transition-state theory on optB88-vdW//r²SCAN+rVV10 run on clean ruthenium (0001) surface, reaction Ru(dmbd)(CO)3 → Ru(dmbd)(CO)2* + CO* (Ru(dmbd)(CO)3 = tricarbonyl(2,3-dimethylbutadiene)ruthenium) at a full inhibitor layer of (dimethylamino)trimethylsilane (bound by SiMe3(NMe2) → SiC5H14N* + ½ H2; 1.9 per nm²), less one molecule per cell,, 1.57 nm² supercell, gas pressure 10 Pa (remark: not checked against measurements; from a constrained structure, not a true saddle; with estimated vibrations) finished: Arrhenius parameter Ea for the rate constant from the adsorbed state at 250 °C = 0.15 eV, base-10 logarithm of the unimolecular rate constant from the adsorbed state in s⁻¹ at 250 °C = 11.6, decadic logarithm of the reverse reaction rate constant, k in s⁻¹, at 250 °C = 8.5, log10 of the one-way (forward) rate per site in s⁻¹ at 250 °C, with no reverse reaction = 4.1
transition-state theory on rev-vdW-DF2//r²SCAN+rVV10 run on NH2/NH-terminated amorphous Si3N4 (4.3 NH2/nm², 4.3 NH/nm²), reaction N-H* + MoO2Cl2 → N-MoO2Cl* + HCl at a full inhibitor layer of benzoic acid (bound by PhCOOH + NH2* → C7H5O2* + NH3; 4.3 per nm²), less one molecule per cell,, 1.16 nm² supercell, gas pressure 10 Pa (remark: not checked against measurements; an unconfirmed saddle; its edge-sharing tetrahedra may be unusually reactive; one patch of a glass that a learned potential made; the slab has a lower form; with estimated vibrations) finished: Arrhenius parameter Ea for the rate constant from the adsorbed state at 400 °C = 1.05 eV, base-10 logarithm of the unimolecular rate constant from the adsorbed state in s⁻¹ at 400 °C = 4.1, decadic logarithm of the reverse reaction rate constant, k in s⁻¹, at 400 °C = 11.0, log10 of the reaction probability at 400 °C = -9.5
transition-state theory on optB88-vdW//r²SCAN+rVV10 run on non-crystalline SiO2 with 4.1 surface OH groups per square nanometer, reaction [C4H9O3P]H* + MoO2Cl2 → [C4H9O3P]MoO2Cl* + HCl at a full inhibitor layer of butylphosphonic acid (bound by BuPO3H2 + OH* → PC4H10O3* + H2O; 3.4 per nm²), 1.45 nm² supercell, gas pressure 10 Pa (remark: not checked against measurements; one patch of a glass that a learned potential made; the slab has a lower form; with estimated vibrations) finished: Arrhenius parameter Ea for the rate constant from the adsorbed state at 400 °C = 0.44 eV, base-10 logarithm of the unimolecular rate constant from the adsorbed state in s⁻¹ at 400 °C = 9.9, log10 of the reaction probability at 400 °C = -1.4
transition-state theory on r²SCAN+rVV10 run on clean TiN (100) facet, reaction Hf(OiPr)4 → C12H27HfO4* + H* (by C-H scission, on the surface's metal atoms; Hf(OiPr)4 = tetraisopropoxohafnium), 1.78 nm² supercell, gas pressure 10 Pa (remark: this method missed its lab check on sticking probabilities) finished: Arrhenius parameter Ea for the rate constant from the adsorbed state at 250 °C = 1.67 eV, lg(A/s⁻¹) for the forward reaction of the adsorbed reactant, T = 250 °C = 12.4, base-10 logarithm of the unimolecular rate constant from the adsorbed state in s⁻¹ at 250 °C = -3.7, decadic logarithm of the reverse reaction rate constant, k in s⁻¹, at 250 °C = 2.5, log10 of the reaction probability at 250 °C = 0.0
transition-state theory on optB88-vdW//r²SCAN+rVV10 run on non-crystalline HfO2 with 6.7 surface OH groups per square nanometer, reaction O-H* + Hf(OtBu)4 → O-Hf(OtBu)3* + tBuOH (Hf(OtBu)4 = tetrakis(tert-butoxo)hafnium) at a full inhibitor layer of acetylacetone (enol) (bound by Hacac + OH* → C5H7O2* + H2O; 3.3 per nm²), less one molecule per cell,, 1.19 nm² supercell, gas pressure 10 Pa (remark: not checked against measurements; a surface atom is drawn up, over an unknown barrier; an unconfirmed saddle; crowded by its periodic images; one patch of a glass that a learned potential made; with estimated vibrations) finished: Arrhenius parameter Ea for the rate constant from the adsorbed state at 250 °C = 1.75 eV, base-10 logarithm of the unimolecular rate constant from the adsorbed state in s⁻¹ at 250 °C = -8.1
transition-state theory on rev-vdW-DF2//r²SCAN+rVV10 run on clean tungsten (110) surface, reaction Hf(NMe2)4 → C8H23HfN4* + H* (by C-H scission; Hf(NMe2)4 = tetrakis(dimethylamido)hafnium) at a full inhibitor layer of pyridine (bound by pyridine → C5H4N* + ½ H2; 4.7 per nm²), 1.48 nm² supercell, gas pressure 10 Pa (remark: not checked against measurements; the inhibitors move aside, over an unknown barrier; with estimated vibrations) finished: Arrhenius parameter Ea for the rate constant from the adsorbed state at 250 °C = 2.14 eV, base-10 logarithm of the unimolecular rate constant from the adsorbed state in s⁻¹ at 250 °C = -12.1, decadic logarithm of the reverse reaction rate constant, k in s⁻¹, at 250 °C = 4.6, log10 of the reaction probability at 250 °C = -26.8
transition-state theory on r²SCAN+rVV10 run on bare Mo(110), reaction MoOF4 → MoOF3* + F* at a full inhibitor layer of bis(dimethylamino)dimethylsilane (bound by SiMe2(NMe2)2 → SiC6H17N2* + ½ H2; 2.0 per nm²), 1.54 nm² cell, gas at 10 Pa (remark: not checked against measurements; the inhibitors move aside, over an unknown barrier; with estimated vibrations) finished: Arrhenius parameter Ea for the rate constant from the adsorbed state at 400 °C = 0.38 eV, lg(A/s⁻¹) for the forward reaction of the adsorbed reactant, T = 400 °C = 13.2, base-10 logarithm of the unimolecular rate constant from the adsorbed state in s⁻¹ at 400 °C = 10.4, decadic logarithm of the reverse reaction rate constant, k in s⁻¹, at 400 °C = 9.4, log10 of the one-way (forward) rate per site in s⁻¹ at 400 °C, with no reverse reaction = 4.2
transition-state theory on rev-vdW-DF2//r²SCAN+rVV10 run on amorphous TiO2 with 4.1 OH per nm², reaction O-H* + Ru(EtCp)2 → O-Ru(EtCp)* + EtCpH (Ru(EtCp)2 = bis(ethylcyclopentadienyl)ruthenium) at a full inhibitor layer of pyridine (bound by pyridine + H* → C5H6N*; 1.4 per nm²), 1.46 nm² cell, gas at 10 Pa (remark: not checked against measurements; one patch of a glass that a learned potential made; the reference layer relaxed to a lower form; with estimated vibrations) finished: Arrhenius parameter Ea for the rate constant from the adsorbed state at 250 °C = 2.27 eV, base-10 logarithm of the unimolecular rate constant from the adsorbed state in s⁻¹ at 250 °C = -9.1, decadic logarithm of the reverse reaction rate constant, k in s⁻¹, at 250 °C = 6.2, Arrhenius-form activation energy for release of the gaseous product from the surface at 250 °C = 0.75 eV, decadic logarithm of the rate constant for release of the gaseous product from the surface in s⁻¹ at 250 °C = 11.0, log10 of the reaction probability at 250 °C = -20.5
transition-state theory on rev-vdW-DF2//r²SCAN+rVV10 run on bare Cu(111), reaction SiMe2(NMe2)2 → C6H17N2Si* + H* (by C-H scission; SiMe2(NMe2)2 = bis(dimethylamino)dimethylsilane), 0.88 nm² cell, gas at 10 Pa (remark: this method missed its lab check on sticking probabilities) finished: Arrhenius parameter Ea for the rate constant from the adsorbed state at 250 °C = 0.79 eV, base-10 logarithm of the unimolecular rate constant from the adsorbed state in s⁻¹ at 250 °C = 7.3, decadic logarithm of the reverse reaction rate constant, k in s⁻¹, at 250 °C = 11.8, log10 of the reaction probability at 250 °C = -5.9
transition-state theory on r²SCAN+rVV10 run on non-crystalline Al2O3 with 7.2 surface OH groups per square nanometer, reaction C2H5O* + H2 → C2H6O + H* at a full inhibitor layer of iodoethane (bound by EtI + H* → C2H5* + HI; 4.5 per nm²), 1.11 nm² supercell, gas pressure 10 Pa (remark: this method missed its lab check on layers' densities and losses; a lower path may exist; one patch of a glass that a learned potential made; the slab has a lower form) finished: Arrhenius parameter Ea for the rate constant from the adsorbed state at 250 °C = 1.65 eV, lg(A/s⁻¹) for the forward reaction of the adsorbed reactant, T = 250 °C = 10.0, base-10 logarithm of the unimolecular rate constant from the adsorbed state in s⁻¹ at 250 °C = -5.9, decadic logarithm of the reverse reaction rate constant, k in s⁻¹, at 250 °C = 12.9, log10 of the reaction probability at 250 °C = -19.3